Calculated properties

silicon disulfide (space group Pna21), temperature: 300 by Boltzmann equation in r2SCAN -> r2SCAN direction-averaged lattice thermal conductivity κ_L at 300 K 7.1 W/m·K, lowest directional κ_L at 300 K (r2SCAN, phonon BTE) 5.83 W/m·K, κ_L anisotropy (max/min) at 300 K from the r²SCAN phonon BTE 1.43, r2SCAN BTE mode-averaged phonon linewidth normalized by frequency at 300 K 0.87 %, relative coherence contribution to the lattice thermal conductivity at 300 K (BTE, r2SCAN) 1.81 %
Lu2Mo4O15 (space group P21/c) by perturbation theory (r2SCAN) -> high-frequency dielectric constant used as input to AMSET 3.5
Ni2BeZn (space group P4/mmm) by r2SCAN -> cell volume per atom 10.1 Å³ per atom
Ag2SnCl6 (space group P-31m) by r2SCAN+rVV10 -> modulus of rigidity 9 GPa, tensile modulus 26 GPa
Ti3B4N (space group R-3m), spin-orbit: if heavy by r2SCAN -> ρ(300 K) for 8 nm × 8 nm wire (r2SCAN, SOC-corrected where applicable) 31.6 μΩ-cm
ZnCo2S4 (space group Fd-3m) by r2SCAN -> incompressibility 117 GPa
Na3W2O7 (space group P42/mnm) by r2SCAN+rVV10 -> enthalpy of formation -2.31 eV atom⁻¹
CdZnAs2P2 (space group C2221), temperature: 600, bands: hse06, carriers: electrons, doping: 19 by phonons at Γ and the response to a field (r2SCAN) -> static dielectric constant used in AMSET 16.1, effective PO phonon energy ħω_PO 18 meV
La2GaGe2(112) (space group C2/m) by r2SCAN -> specific surface energy 0.82 J/m2
CaGaSiAs3 (space group Cc) by r2SCAN+rVV10 -> magnetic moment per atom 0.00 μB/atom
La2Y5Ac4ScO18 (space group P21/c) by HSE06 -> calculated minimum direct band gap 6.13 eV
manganese(II) fluoride (space group Pca21) by r2SCAN+U, an upper bound -> polar well depth -4.2 meV/atom, ferroelectric switching barrier 3.1 meV/atom